Calculated properties

Compound & Space group & Theory & Lowest optical phonon at Γ (negative if imaginary) by r2SCAN [cm⁻¹] & Highest phonon at Γ without the LO shift by r2SCAN [cm⁻¹] & Lowest phonon among the waves that double the cell (negative if imaginary) by r2SCAN [cm⁻¹] & Most imaginary phonon (negative, or 0 if there is none) by r2SCAN [cm⁻¹] & Top of the phonon spectrum by r2SCAN [cm⁻¹] & Mean phonon frequency by r2SCAN [cm⁻¹] \\
\hline
IrLa2O6 & P21/c & harmonic phonons (r2SCAN, with PBEsol+U's Born charges) & 72 & 698 & 45 & 0 & 698 & 320 \\
zinc tantalate & R3 & r2SCAN, harmonic & 98 & 937 & 59 & 0 & 955 & 355 \\
O8Pa3Tl & R-3m & r2SCAN+rVV10, harmonic & 36 & 798 & 22 & 0 & 799 & 296 \\
HgMo2Te4 & R-3m & r2SCAN+rVV10, harmonic & 16 & 292 & 9 & 0 & 292 & 141 \\